DFT results

[LAK on r2SCAN geometries] a-InGaZnO4 cooled at a rate of 3 × 10¹² K/s, O atom (neighbours Ga at 1.80 Å (which has 3 O), Ga at 1.83 Å (4 O), Zn at 2.00 Å (4 O); 2.49 Å from the defect) at an O vacancy (charge +1; the missing O was bonded to 3 Ga; nearest metals Ga at 1.8 Å, Ga at 2.0 Å, Ga at 2.4 Å, Ga at 2.8 Å and Zn at 3.4 Å) (remark: a learned potential made the glass; this form is never the stable one in HSE06): s-orbital spin population in the atom's PAW sphere = 0.005 electrons, l = 1 projected spin population in the atom's PAW augmentation sphere = 0.068 electrons